formula; space group; functional; depth of the other spin channel's band edge below the valence band maximum [eV]; fully spin-polarised energy range at the bottom of the conduction band [eV]
Cs2LiMn(CN)6; C2/m; r2SCAN; 1.13; 2.63
PuLiNS; R-3m; r2SCAN; 0.85; 0.98
AgYbFr2F6; Fm-3m; r2SCAN; 0.11; 2.87